First-principles data

V$_{9}$Te$_{2}$Se$_{6}$ in P1, #1 was studied in GGA-PBEsol, where its DOS within ~0.4 eV of E$_{F}$ equals 0.682 states/eV per atom and its enthalpy of mixing ΔH$_{mix}$ from the P1 end members V$_{9}$Se$_{8}$ and V$_{9}$Te$_{8}$ equals 19.48 meV per atom.

Ti substituting for Ta in TaNb2Ru5 in Pbam (1 in 4) was studied in HSE, where its DOS within ~0.4 eV of E$_{F}$ equals 0.344 states/eV per atom.

Mo3Ir in Pm-3n was studied in WC, where its DOS within ~0.4 eV of E$_{F}$ equals 1.104 states/eV per atom.

ordered Sc$_{3}$As$_{2}$Se$_{0.5}$S$_{0.5}$ in C2, #5 was studied in r²SCAN+rVV10, where its DOS within ~0.4 eV of E$_{F}$ equals 0.325 states/eV per atom.

SrMgAl$_{4}$ in P6/mmm, #191 was studied in r²SCAN, where its DOS within ~0.4 eV of E$_{F}$ equals 0.454 states/eV per atom.

Within r²SCAN+D3(BJ)-ATM, a neutral H interstitial in Sc3SiSe2 in C2/c (36-atom cell) is found to have a DOS within ~0.4 eV of E$_{F}$ of 0.323 states/eV per atom.

Within GGA-PBEsol, WRh7 in Fm-3m is found to have a DOS within ~0.4 eV of E$_{F}$ of 1.062 states/eV per atom.

Within BLYP, ordered Cu$_{2}$Si$_{0.5}$Ge$_{0.5}$Te$_{3}$ in Cm, #8 is found to have a DOS within ~0.4 eV of E$_{F}$ of 0.358 states/eV per atom and an enthalpy of mixing ΔH$_{mix}$ from the Imm2 end members Cu$_{2}$GeTe$_{3}$ and Cu$_{2}$SiTe$_{3}$ of -1.430 meV per atom.

Within LDA, a Ni$_{\mathrm{Ru}}$[0] center in RuNiCuAl$_{3}$ in P3m1, #156 (36-atom simulation cell) is found to have a DOS within ~0.4 eV of E$_{F}$ of 0.417 states/eV per atom.

Within r²SCAN+rVV10, As substituting for Co in MnCo2Ge in Fm-3m (12.5% As) is found to have a DOS within ~0.4 eV of E$_{F}$ of 0.349 states/eV per atom, a spin polarization near E$_{F}$ of 21.69 %, a net spin magnetization integrated over the cell of 22.63 μ_B and a highest spin magnetic moment among all atomic sites of 3.492 μ_B.

Within HSE, a P$_{\mathrm{C}}$ center (next to 4 Sn) in Sn$_{2}$Si$_{2}$CGe$_{3}$ in Cmm2, #35 (dopant: P, 16.7%) is found to have a DOS within ~0.4 eV of E$_{F}$ of 0.075 states/eV per atom.

Within BLYP, WGe$_{2}$ in I4/mmm, #139 is found to have a DOS within ~0.4 eV of E$_{F}$ of 0.268 states/eV per atom.

Within LDA, Y$_{8}$GeAs$_{3}$Te$_{4}$ in R-3m, #166 is found to have a DOS within ~0.4 eV of E$_{F}$ of 0.339 states/eV per atom.

Within SCAN, WRuB$_{4}$ in P-6m2, #187 is found to have a DOS within ~0.4 eV of E$_{F}$ of 0.290 states/eV per atom.

Within HSE, W$_{2}$Ga$_{2}$Al$_{7}$ in C2/m, #12 is found to have a DOS within ~0.4 eV of E$_{F}$ of 0.261 states/eV per atom.

Within r²SCAN, Au substituting for Pt (next to 8 Pt and 4 Zn) in Pt5Pd2Zn in I4/mmm (1 in 25) is found to have a DOS within ~0.4 eV of E$_{F}$ of 0.937 states/eV per atom.

Within TASK, ordered ZnCuSn$_{1.5}$Si$_{0.5}$P$_{4}$ in C2, #5 is found to have a DOS within ~0.4 eV of E$_{F}$ of 0.356 states/eV per atom.

A Zn$_{\mathrm{Ga}}$ center in Mg$_{2}$RuGa$_{3}$ in R-3m, #166 (site fraction 1/12) was studied in LDA, where its DOS within ~0.4 eV of E$_{F}$ equals 0.396 states/eV per atom.

Within WC, a Ga$_{\mathrm{Ge}}$ center in Cu$_{2}$GeTe$_{3}$ in Cc, #9 (site fraction 1/6) is found to have a DOS within ~0.4 eV of E$_{F}$ of 0.267 states/eV per atom.

A V$_{\mathrm{Ti}}$[0] center in Ti$_{2}$CrMoC$_{4}$ in P-1, #2 (32-atom simulation cell) was studied in HISS, where its DOS within ~0.4 eV of E$_{F}$ equals 0.154 states/eV per atom, its spin polarization near E$_{F}$ equals -3.02 %, its net spin magnetization integrated over the cell equals 0.680 μ_B and its highest spin magnetic moment among all atomic sites equals 2.409 μ_B.

Within rev-vdW-DF2, a Bi$_{\mathrm{Mn}}$ center in G-phase MnAl$_{12}$ (site fraction 1/4) is found to have a DOS within ~0.4 eV of E$_{F}$ of 0.385 states/eV per atom.

Within BEEF-vdW, La$_{4}$SnSb$_{2}$ in I-42d, #122 is found to have a DOS within ~0.4 eV of E$_{F}$ of 0.953 states/eV per atom.

Within SCAN, Hf3Zr3NiBi2 in P31m is found to have a DOS within ~0.4 eV of E$_{F}$ of 0.711 states/eV per atom.

Within HISS, WPd$_{6}$Zn in P4/mmm, #123 is found to have a DOS within ~0.4 eV of E$_{F}$ of 0.231 states/eV per atom.